Computed values

Within r2SCAN, Pd3Fe (No. 44) is found to have a Bader partial charge averaged over Fe sites of 0.77 e and a Bader partial charge averaged over Pd sites of -0.26 e.
strontium tellurate (No. 88) was studied in r2SCAN, where its Bader partial charge averaged over Sr sites equals 1.70 e, its Bader partial charge averaged over Te sites equals 3.23 e and its Bader partial charge averaged over O sites equals -1.23 e.
Within r2SCAN, Sc2AsSe (No. 194) is found to have a Bader partial charge averaged over Sc sites of 1.63 e, a Bader partial charge averaged over As sites of -1.85 e and a Bader partial charge averaged over Se sites of -1.42 e.
CuMgLa (No. 189) was studied in r2SCAN, where its Bader partial charge averaged over La sites equals 1.14 e, its Bader partial charge averaged over Mg sites equals 1.10 e and its Bader partial charge averaged over Cu sites equals -2.24 e.
Within r2SCAN, GaBeFeV (No. 216) is found to have a Bader partial charge averaged over V sites of 0.69 e, a Bader partial charge averaged over Fe sites of -0.88 e, a Bader partial charge averaged over Be sites of 1.07 e and a Bader partial charge averaged over Ga sites of -0.88 e.
Within r2SCAN, AgCu2Mg3Y3 (No. 189) is found to have a Bader partial charge averaged over Y sites of 1.50 e, a Bader partial charge averaged over Mg sites of 1.22 e, a Bader partial charge averaged over Cu sites of -2.54 e and a Bader partial charge averaged over Ag sites of -3.08 e.
OsTl3F8 (No. 186) was studied in r2SCAN, where its Bader partial charge averaged over Tl sites equals 0.89 e, its Bader partial charge averaged over Os sites equals 2.72 e and its Bader partial charge averaged over F sites equals -0.67 e.
Sc6Rh2Ag (Immm) was studied in r2SCAN, where its Bader partial charge averaged over Sc sites equals 1.21 e, its Bader partial charge averaged over Rh sites equals -2.45 e and its Bader partial charge averaged over Ag sites equals -2.39 e.